Compound & Space group & Case & Functional & Remark & Result \\
\hline
NiSi$_{2}$ & Fm$\bar{3}$m & N bound to the Ni vacancy, N adjacent to 3 Si, relative to the defect-free crystal and gas-phase N$_{2}$, pure Ni as reservoir for the removed Ni & RPBE on rescaled r²SCAN geometries & not checked against measurements & solution energy (without zero-point energy) 2.95 eV; solution energy (with zero-point energy from r2SCAN) 2.99 eV \\
4H-CSi & - & Ir$_{C}$, 4H, C(k) site, q = -1, off-center Ir, no phonon-carrier scattering, n$_{def}$ = 1×10²⁰ cm⁻³, BTE-RTA at 300 K & PBEsol (partly with r²SCAN force constants) + T-matrix and Boltzmann transport & the same calculation in r2SCAN missed its lab check on dopants that give free carriers; the defect's scattering is probably a little low; from a small supercell, whose images affect the defect strongly & phonon frequency (below which 50% of the heat is carried) 5.0 THz; phonon mean free path (below which 50% of the heat is carried) 86 nm \\
bare (010) β-Ga$_{2}$O$_{3}$ & - & F atom (in F4Mo; bonded to Mo; F-Mo 1.82 Å) of reacted MoF6 (split into F4Mo (on Ga and O) and 2 × F (on Ga)), θ = 0.73 nm⁻² & HSE06 ΔSCF on r²SCAN+rVV10 geometries & its lab check passed, but had no case like this; the surface is metastable, as it has a lower form; other products may be lower; less sure, as electrons probably drifted into a level that the hole pulls down & core-level F 1s binding energy (from the vacuum level of the adsorbate-free surface, calibrated to one measured line) 691.66 eV \\
AlN & - & Pt$_{Al}$, charge +1, spin 1, about C3v symmetry, nucleus: Al with 4 N at 1.87 to 1.91 Å, 2.99 Å from the atom with the most spin, mean of 3 alike & r²SCAN on HSE06 geometries & the sign means little, as η is near 1 & quadrupole coupling eQVzz/h of ²⁷Al -4.54 MHz \\
amorphous indium gallium zinc oxide with an atomic ratio of In:Ga:Zn = 5:1:3 & - & O atom (neighbours Zn at 1.92 Å (which has 4 O), In at 2.03 Å (5 O), In at 2.07 Å (6 O)), no defects, quench no. 6, restructured to lower energy, spectral broadening 1 eV, energy calibration based on the experimental peak position of ZnO & LAK with a full core hole on r²SCAN geometries & such values missed their lab check; a learned potential made the glass & onset of the O K-edge absorption (where the cross-section reaches 0.25 Mb) 531.27 eV; centroid of the O K-edge absorption (over 528 to 548 eV) 538.64 eV; peak energy of the O K-edge absorption (1st of 4 peaks) 533.5 eV; peak energy of the O K-edge absorption (2nd of 4 peaks) 538.9 eV; peak energy of the O K-edge absorption (3rd of 4 peaks) 541.6 eV; peak energy of the O K-edge absorption (4th of 4 peaks) 545.2 eV \\
an O vacancy near the interface of Al2SiO5 on GaN(0001) & - & 3.3 Å into the amorphous Al2SiO5 from interface 1, the Ga face, (0001), of GaN against Al2SiO5, at a site bonded to 2 Al + 1 Si & HISS & one site in one model; a metastable level in HSE06; the same calculation in HSE06 missed its lab check & transition level above valence band of GaN (+1/0) 2.15 eV \\
β-N$_{4}$Si$_{3}$ & P6$_{3}$/m & (Al$_{Si}$ + O$_{N}$) complex, at the N site with 3 Si neighbors (average distance 1.73 Å), spin moment 1 μB in the -1 charge state and 0 μB in the -2 charge state & HSE06 & one charge is never the lowest (negative U); the pair isn't bound at some charges; such values missed their lab check & relaxation energy (charge -1, from the geometry of charge -2) 1.28 eV; Huang Rhys factor (charge -1, from the geometry of charge -2) 26; effective phonon energy (charge -1, along the -1/-2 configuration coordinate) 43 meV; relaxation energy (charge -2, from the geometry of charge -1) 1.34 eV; Huang Rhys factor (charge -2, from the geometry of charge -1) 26; effective phonon energy (charge -2, along the -1/-2 configuration coordinate) 47 meV \\
charge-compensated Sc-doped tetragonal HfO$_{2}$ (P42/nmc) with Sc on 12.5% of cation sites and vacancies on 3.12% of O sites & - & lattice-matched to the polar phase's (111) plane under +2% biaxial strain, own minimum-energy orientation, cation disorder from a single Hf$_{28}$Sc$_{4}$O$_{62}$ SQS & LDA & the same calculation in r2SCAN+rVV10 missed its lab check; the tetragonal cell is distorted, and is tetragonal only on average & energy relative to the polar Pca21 film -13.9 meV per formula unit \\
amorphous indium gallium zinc oxide with an atomic ratio of In:Ga:Zn = 3:2:1 & - & H atom (neighbours In at 1.87 Å (which has 5 O), In at 2.01 Å (5 O); nearest O at 2.58 and 2.68 Å) at an O vacancy holding one H (charge -1; as H on metal; the missing O was bonded to 3 In; nearest metals In at 1.9 Å, In at 2.0 Å, In at 2.4 Å, In at 3.0 Å and Ga at 3.5 Å) & LAK on r²SCAN geometries & such values missed their lab check, which had only other elements; a learned potential made the glass; metals trap two of the electrons, and in HSE06 such forms are almost never as stable as charge +1 & quadrupole coupling C_Q of ²H 0.037 MHz; field-gradient asymmetry η 0.82 \\
the gas-phase dissociative electron attachment e⁻ + TaCl4(SMe) → TaCl3(SMe) + Cl⁻ & - & - & CCSD(T)//ωB97X-D3(BJ) & not checked against measurements & thermochemical threshold energy at 0 K 0.11 eV \\
atomic H adsorbed on Ir(111) precovered with 1.9 hfac per nm² & - & 1.61 nm² cell, hfac: hexafluoroacetylacetonate & rev-vdW-DF2 & this method missed its lab check on clean surfaces & formation energy (against H2(g)) -0.47 eV \\
zircon (O$_{4}$SiZr) & - & (P$_{Si}$ + V$_{Zr}$) complex, lowest-energy configuration for each charge state & r²SCAN & not checked against measurements & relaxation volume (charge -1, Fermi level at the valence band top) 2.9 Å³; relaxation volume (charge -1, Fermi level at the conduction band bottom) -1.6 Å³; slope of the formation energy with tensile biaxial strain in the (001) plane (charge -1, Fermi level at the valence band top) -29 meV/%; slope of the formation energy with tensile strain under uniaxial stress along [100] (charge -1, Fermi level at the valence band top, minimum over orientations) -94 meV/%; slope of the formation energy with tensile strain under uniaxial stress along [100] (charge -1, Fermi level at the valence band top, maximum over orientations) 66 meV/% \\
zinc-blende Si$_{0.5}$Ge$_{0.5}$ & - & (B$_{Ge}$ + Sb$_{Si}$) complex, an ordered alloy, charge 0, atom: Sb with 1 B at 2.33 Å and 3 Ge at 2.64 Å, part of the defect & PBEsol ΔSCF on r²SCAN geometries & such values missed their lab check, which had only other elements; one k-point can split like atoms by about 0.3 eV & core-level Sb 3d binding-energy shift (relative to Sb on Si's site at charge +1) -0.26 eV \\
interstitial Zn near the a-SiO$_{2}$/a-InGaZnO$_{4}$ interface in structure model 2 & - & 0.7 Å from interface 1 in a-SiO$_{2}$, bonded to 4 O for q = +2 and to 4 O for q = 0 & HSE06 & one site in one model; one charge is only metastable; includes a wider rearrangement of the stack; this method missed its lab check & transition level above valence band of amorphous InGaZnO4 (+2/+1) 3.38 eV; transition level below conduction band of amorphous InGaZnO4 (+2/+1) -0.76 eV; transition level above valence band of amorphous SiO2 (+2/+1) 4.81 eV; transition level below conduction band of amorphous SiO2 (+2/+1) 2.66 eV; transition level above valence band of amorphous InGaZnO4 (+2/0) 2.69 eV; transition level below conduction band of amorphous InGaZnO4 (+2/0) -0.07 eV \\
gas-phase reaction MgCp(OtBu) → MgCp + OtBu & - & - & PBE0-D3(BJ) & not checked against measurements & reaction entropy at 298 K and 1 bar 149 J/(mol K) \\
B$_{2}$Hf & P6/mmm & Pt$_{i}$ & RPBE on r²SCAN geometries & not checked against measurements; may not be converged with the cell's size; it pushes an atom of B off its site & solution energy (against bulk Pt) 7.73 eV \\